Simulation summary

G₀W₀@r2SCAN run on cubic Cs2NaInH6 (Fm-3m, no. 225), gap: G0W0, wavelength: 589, thickness: 500 finished: calculated G0W0 band gap to which the spectrum is shifted = 3.27 eV
G₀W₀@r2SCAN run on rhombohedral Ba2PBr (R-3m, no. 166), gap: G0W0, wavelength: 450, thickness: 500 finished: calculated G0W0 band gap to which the spectrum is shifted = 2.32 eV
G₀W₀@r2SCAN run on tetragonal Sr2GeP4 (I-42d, no. 122), gap: G0W0, wavelength: 808, thickness: 500 finished: calculated G0W0 band gap to which the spectrum is shifted = 1.46 eV
G₀W₀@r2SCAN run on orthorhombic YTh2SiN5 (Pna2_1, no. 33), gap: G0W0, wavelength: 589, thickness: 500 finished: calculated G0W0 band gap to which the spectrum is shifted = 2.98 eV
G₀W₀@r2SCAN run on monoclinic sodium hydrosulfide (P2_1/m, no. 11), gap: G0W0, wavelength: 589, thickness: 500 finished: calculated G0W0 band gap to which the spectrum is shifted = 5.81 eV
G₀W₀@r2SCAN run on orthorhombic Rb2Ni3Se4 (Fddd, no. 70), gap: G0W0, wavelength: 589, thickness: 500 finished: calculated G0W0 band gap to which the spectrum is shifted = 1.28 eV
G₀W₀@r2SCAN run on La2SeS2 (Pnma), gap: G0W0, wavelength: 589, thickness: 500 finished: calculated G0W0 band gap to which the spectrum is shifted = 1.71 eV
G₀W₀@r2SCAN run on orthorhombic BaCdS2 (Pnma, no. 62), gap: G0W0, wavelength: 589, thickness: 500 finished: calculated G0W0 band gap to which the spectrum is shifted = 3.02 eV